Task: estimate the r²SCAN+rVV10 result for tetragonal MgP$_{2}$ (P4$_{1}$2$_{1}$2).
Answer: computed direct gap E$_{g}$^dir 1.66 eV

Task: estimate the r²SCAN result for the (331) surface plane of cubic Ba$_{2}$OsH$_{6}$ (Fm$\bar{3}$m).
Answer: surface energy per unit area 0.58 J/m2

Task: estimate the r²SCAN+rVV10 result for the (100) surface plane of monoclinic CsTlGe$_{2}$Te$_{4}$ (P2$_{1}$/c).
Answer: surface energy per unit area 0.23 J/m2

Q: What does r²SCAN give for orthorhombic LiPd$_{2}$Cu$_{2}$ (Amm2)?
A: The computed bandgap is 0.00 eV.

Q: What does r²SCAN give for orthorhombic Ta$_{2}$O$_{5}$ (Pmmn) (temperature: 300)?
A: The LTC in the direction of easiest heat flow at 300 K from the phonon Boltzmann equation at the r2SCAN level is 17.25 W m-1 K-1, the directionally averaged lattice thermal conductivity κ$_{l}$ at 300 K for a monoisotopic composition (Peierls–Boltzmann equation, r2SCAN) is 10.50 W m-1 K-1, the r2SCAN BTE 4ph share of heat-carrying phonon scattering at T = 300 K is 10.6 %, the r2SCAN BTE mean free path Λ$_{50}$ at 50% thermal conductivity accumulation at 300 K is 14.9 nm, the κ$_{ph}$,a (300 K, r2SCAN BTE) is 4.82 W m-1 K-1 and the BTE-calculated b-direction phonon thermal conductivity κ$_{ph}$ at 300 K in r2SCAN is 9.38 W m-1 K-1.
In the lab, Ta2O5 (phase not stated) shows a thermal conductivity of 0.2 W/(m K) (thin film coating, photothermal displacement).

Task: estimate the r²SCAN+D4 result for black As.
Answer: E$_{f}$ 0.00 eV/atom
In experiments on As (yellow), the formation enthalpy is 14.6 kJ/mol (relative to grey arsenic).

Task: estimate the HSE result for w-BAs.
Answer: magnetic moment per atom 0.00 Bohr magnetons per atom

Task: estimate the GGA-PBEsol result for the (103) surface plane of tetragonal BaAl$_{2}$Ge$_{2}$ (I4/mmm).
Answer: vacuum work function 3.70 eV

Task: estimate the r²SCAN result for hexagonal Zr$_{2}$Mo$_{3}$Al (P6$_{3}$/mmc) (spin-orbit: if heavy).
Answer: ρ(300 K) for 8 nm × 8 nm wire (r2SCAN, SOC-corrected where applicable) 35.7 μΩ·cm

Task: estimate the HSE result for CuBe2BS4 (P-42m) (temperature: 300).
Answer: HSE06 BTE lattice thermal conductivity κ$_{L}$ in the best-conducting direction at 300 K 21.20 W m-1 K-1, average lattice thermal conductivity without isotope scattering at 300 K from the Boltzmann transport equation using HSE06 21.59 W m-1 K-1, four-phonon scattering fraction for heat-carrying phonons at 300 K (BTE, HSE06) 6.0 %, Λ at κ$_{cum}$/κ$_{L}$ = 0.5 (HSE06 phonon BTE, 300 K) 148.2 nm, lattice thermal conductivity κ$_{a}$ at 300 K (Boltzmann transport, HSE06 hybrid functional) 20.73 W m-1 K-1 and lattice thermal conductivity along the b axis at 300 K from the Boltzmann transport equation with HSE06 20.73 W m-1 K-1

Task: estimate the HSE result for orthorhombic MgBe$_{2}$O$_{3}$ (Pnma).
Answer: magnetic moment per atom 0.00 Bohr magnetons per atom

Task: estimate the r²SCAN result for trigonal ScZr$_{2}$N$_{3}$ (P$\bar{3}$m1).
Answer: E$_{f}$ -2.04 eV/atom